DFT results

FrRbTl2Cl8 (#82)
functional: r2SCAN+rVV10
4p orbital population per Rb atom (occupied states): 6.0
Rb 4p-band center vs. VBM (occupied states): -8.14 eV
6s orbital population per Tl atom (occupied states): 1.0
Tl 6s-band center vs. VBM (occupied states): -5.62 eV
6p orbital population per Tl atom (occupied states): 1.3
3p orbital population per Cl atom (occupied states): 5.5